Computed values

When Sc5Sb4Te (I4/mmm, #139) is calculated with DFT-PBEsol, the density of states within about 0.4 eV of the Fermi level is 0.310 states/eV per atom.

When VCo (Pm-3m, #221) is calculated with OFR2, the density of states within about 0.4 eV of the Fermi level is 0.885 states/eV per atom, the spin polarisation near the Fermi level is 70.70 % and the largest spin moment on one atom is 1.290 μB.

We ran SCAN on a neutral Na-on-Ba antisite (site 1 of 2) in NaBa3Ta2O9 (P-3m1) (30-atom cell) and found that its density of states within about 0.4 eV of the Fermi level is 0.683 states/eV per atom.

We ran TM on a Nb_{Al} center (site 3 of 3) in WAl5 (P6_322, #182) (1-in-30 replacement) and found that its density of states within about 0.4 eV of the Fermi level is 0.263 states/eV per atom.

We ran DFT-HSE06 on a neutral V_{Ge} center in RuNiGe4 (Fmmm, #69) (supercell size: 24 atoms) and found that its density of states within about 0.4 eV of the Fermi level is 0.311 states/eV per atom.

We ran r2SCAN+SOC on an As_{Ge} center in Ta6AlGe (Pm-3, #200) (1-in-4 replacement) and found that its density of states within about 0.4 eV of the Fermi level is 0.977 states/eV per atom.

When VTi3C3N (R3m) is calculated with DFT-HSE06, the density of states within about 0.4 eV of the Fermi level is 0.237 states/eV per atom.

When a neutral O_{i} center in SrRu2GeP (I4mm, #107) (supercell size: 25 atoms) is calculated with DFT-HSE06, the density of states within about 0.4 eV of the Fermi level is 0.268 states/eV per atom.

When Sc3AsSe2 (C2/m, #12) is calculated with DFT-PBEsol, the density of states within about 0.4 eV of the Fermi level is 0.476 states/eV per atom, the shear modulus (Hill average) is 51.79 GPa, the Young's modulus (Hill average) is 130.3 GPa, the Poisson's ratio (Hill average) is 0.258, the longitudinal speed of sound in a polycrystal is 5.550 km/s and the transverse speed of sound in a polycrystal is 3.168 km/s.

We ran SG4 on MgLaPd2Ga (I-4m2, #119) and found that its density of states within about 0.4 eV of the Fermi level is 0.584 states/eV per atom.

When Eu2NiCuAl4 (Pm, #6) is calculated with DFT-HSE06, the density of states within about 0.4 eV of the Fermi level is 0.392 states/eV per atom, the spin polarisation near the Fermi level is 8.37 % and the largest spin moment on one atom is 6.958 μB.

We ran DFT-HSE06 on Fe2Mo (P6_3/mmc, #194) and found that its density of states within about 0.4 eV of the Fermi level is 0.422 states/eV per atom, its spin polarisation near the Fermi level is 13.83 % and its largest spin moment on one atom is 2.945 μB.